DFT results

crystal & symmetry & method & theoretical direct gap Eg,dir [eV] \\
\hline
Ag2CdSiSSe3 & Cm & M06 & 2.103 \\